## amorphous oxide with a metal composition of In:Ga:Zn = 1:1:4, O atom (of a hydroxyl; neighbours Ga at 1.91 Å (which has 4 O), Zn at 2.06 Å (3 O), Zn at 2.46 Å (5 O); H at 0.983 Å; 0.98 Å from the defect) at interstitial H (charge -1; as a hydroxyl; nearest metals Ga at 2.4 Å, Zn at 2.5 Å, Zn at 2.6 Å, Ga at 2.8 Å and Ga at 3.0 Å)
HSE06 on r²SCAN geometries results
remark: such values missed their lab check; a learned potential made the glass; it may ionize in a larger cell; metals trap two of the electrons, and in HSE06 such forms are almost never as stable as charge +1
quadrupole coupling C_Q of ¹⁷O: -5.47 MHz
field-gradient asymmetry η: 0.46

## reduced-density amorphous InGaZnO4 (ρ = 5.24 g cm⁻³), O atom (neighbours Ga at 1.92 Å (which has 4 O), Ga at 1.94 Å (4 O), Zn at 2.00 Å (3 O), Zn at 2.34 Å (4 O); 2.68 Å from the defect) at an O vacancy (charge 0; the missing O was bonded to 2 In and 2 Zn; nearest metals In at 1.7 Å, Zn at 1.9 Å, In at 2.1 Å, Zn at 2.1 Å and Ga at 3.4 Å)
LAK on r²SCAN geometries results
remark: such values missed their lab check; a learned potential made the glass
quadrupole coupling C_Q of ¹⁷O: 3.21 MHz
field-gradient asymmetry η: 0.41